With PBEsol on r2SCAN geometries, we obtain for vacancy-mediated migration of molybdenum in NiAl [Pm$\bar{3}$m] (on Al's site, paired with a vacancy of Al) (remark: the same calculation in r2SCAN missed its lab check) a diffusion activation energy at constant vacancy concentration of 1.99 eV.